a shorted capacitor of tetragonal (P4mm) PbZr0.5Ti0.5O3 (001) between Ir-ended IrAl(001) electrodes (16 cation planes thick, ending in (Zr,Ti)O2 below and PbO above, ordered alloy, CsCl-type IrAl strained to fit the film, abrupt single-domain model, polarized toward the top interface, planes counted from the interface that the polarization points away from) was studied in r2SCAN+rVV10 (remark: not checked against measurements; the electrode is strained by up to 5.7%), where its density of states at the Fermi level in cation plane 13 equals 0.00040 per eV per cation, its density of states at the Fermi level in cation plane 14 equals 0.0027 per eV per cation, its density of states at the Fermi level in cation plane 15 equals 0.010 per eV per cation and its density of states at the Fermi level in cation plane 16 equals 0.18 per eV per cation.

a tetragonal P4mm KNbO3(001) ferroelectric capacitor with Pt(001) electrodes under short-circuit boundary conditions (16 cation planes thick, ending in NbO2 below and KO above, fcc Pt strained to fit the film, abrupt single-domain model, polarized toward the top interface, planes counted from the interface that the polarization points away from) was studied in r2SCAN+rVV10 (remark: not checked against measurements), where its density of states at the Fermi level in cation plane 13 equals 0.0039 per eV per cation, its density of states at the Fermi level in cation plane 14 equals 0.00011 per eV per cation, its density of states at the Fermi level in cation plane 15 equals 0.046 per eV per cation and its density of states at the Fermi level in cation plane 16 equals 0.019 per eV per cation.

Within r2SCAN+rVV10, an MFM capacitor of tetragonal (P4mm) PbZr0.5Ti0.5O3 (001) with its Co-terminated CoAl(001) top and bottom electrodes shorted (17 cation planes thick, ending in (Zr,Ti)O2, ordered alloy, CsCl-type CoAl strained to fit the film, abrupt single-domain model, planes counted from the interface that the polarization points away from) (remark: not checked against measurements) is found to have a density of states at the Fermi level in cation plane 13 of 6.6e-05 per eV per cation, a density of states at the Fermi level in cation plane 14 of 0.00029 per eV per cation, a density of states at the Fermi level in cation plane 15 of 0.0033 per eV per cation, a density of states at the Fermi level in cation plane 16 of 0.0076 per eV per cation and a density of states at the Fermi level in cation plane 17 of 0.12 per eV per cation.